According to DD-PBE0 on HSE06 geometries, a complex of sulfur on a lattice site and platinum on a lattice site (SSi–PtSi) in diamond cubic Si (charge 0, spin 1, about C3v symmetry, nucleus: Pt with 3 Si at 2.32 to 2.33 Å and 1 S at 2.42 Å, part of the defect and with the most spin) (remark: transition-metal guests' couplings missed their lab check; the ground state is unsure; sensitive to the k-mesh; much of the isotropic part may be the PAW potential's error; rough, as it's sensitive to the k-mesh; the orbital term is left out, and may be large) has an isotropic ¹⁹⁵Pt hyperfine coupling a of -222 MHz.